Simulation summary

Crystal & Space group & System & Functional & Vacuum work function [eV] \\
\hline
TaNb6Al(2 1 1) & Pm-3, cubic & - & DFT (r2SCAN) & 3.91 \\
CoCu2Ga2(1 1 2) & I4/mmm, tetragonal & - & DFT (r2SCAN) & 4.59 \\
BaCuGe(11-24) & P6_3/mmc, hexagonal & - & DFT (PBEsol) & 3.03 \\
Mo2Si & I4/mcm & (101) surface & DFT (r2SCAN) & 4.28 \\
La2GeS(1 0 5) & I4_1/amd, tetragonal & - & DFT (r2SCAN) & 2.99 \\
HoPt7Ge2(1 1 6) & I4/mmm, tetragonal & - & DFT (r2SCAN) & 4.97 \\
Hf5Zr2N2(2 0 -3) & C2/m, monoclinic & - & DFT (r2SCAN) & 3.60 \\
Pd3Pb2Sb(21-30) & P6_3/mmc, hexagonal & - & DFT (PBEsol) & 4.40 \\